First-principles data

rhombohedral Sr₆Ca₂N₄Se (#160) by r2SCAN+D3(BJ)-ATM (remark: doubtful) → directional harmonic mean hole mass ⟨1/mh*⟩⁻¹ 0.864 m₀